Computed values

According to r²SCAN+rVV10, Na2AgYCl6 (R3) has an electron effective mass of 1.20 m_0.
According to DFT (r2SCAN), Ga₂Ge₂In (I4/mmm, no. 139) has a worst-axis resistivity scaling figure of merit ρ0 × λ of 23.1 ×10⁻¹⁶ Ω m².
According to DFT (r2SCAN), InTi₃ (I4/mmm, no. 139) has a magnetization M of 0.00 μB per atom.
At the DFT (r2SCAN) level, BaIr6Ga12 (R-3m) shows a calculated band gap including spin-orbit coupling of 0.00 eV.
At the DFT (r2SCAN) level, ScCuAl (Imma) shows a C11 of 205 GPa, a C12 of 47.7 GPa, a C13 of 71.5 GPa, a C22 of 198 GPa, a C23 of 67.4 GPa and a C33 of 177 GPa.
At the DFT (r2SCAN) level, CaMgTi2O6 (C2/c) shows a m* of holes at 10° from the normal to (100) of 2.1 m_0, a mh* along b of 6.8 m_0 and a hole effective mass at 10° from the c axis of 11 m_0.
At the DFT (r2SCAN) level, Y6InP2Se3 (C2/m) shows a volume per atom of 24.7 Å³/atom.
According to r²SCAN+U, AlCa₂MoO₅ (Cc, no. 9) has a magnetization M of 0.00 μB per atom.
According to DFT (r2SCAN), L21 AlCu₂Sc has a CIE 1976 lightness of 76, an a* value of 5, a CIE 1976 b* coordinate of 19 and a C* value in CIELAB color space of 19.
At the DFT (r2SCAN) level, NaCa2GaF8 (Cmmm) shows an electron effective mass of 0.61 m_0.
At the DFT (r2SCAN) level, Ga₈Ir₃Tm₃ (Immm, no. 71) shows a N(EF) of 0.42 per eV per atom.
According to r²SCAN+rVV10, C5H4Cl2Cu3N3 (P21/m) has a ΔEf of -0.11 eV atom⁻¹.
According to r²SCAN+U, eldfellite-type NaO₈S₂V has a B/G of 1.41, a longitudinal sound velocity of 5.32 km s⁻¹, a sound velocity vT (shear mode) of 3.21 km s⁻¹, a Debye sound velocity vD of 3.55 km s⁻¹, a Debye characteristic temperature of 458 K and a minimum lattice thermal conductivity κ_min of 1.2 W m⁻¹ K⁻¹.
According to DFT (r2SCAN), Cs2RbIn9 (I-4m2) has an ab-plane hole mass of 0.15 m_0 and a mh* along c of 1.1 m_0.
At the DFT (r2SCAN) level, Ba2Pt3AgSi4 (P-4m2) shows a N(EF) with SOC of 0.49 per eV per atom.
At the DFT (r2SCAN) level, Ga₂Y₃Zn₄ (C2/m, no. 12) shows a volume per atom of 20.1 Å³/atom.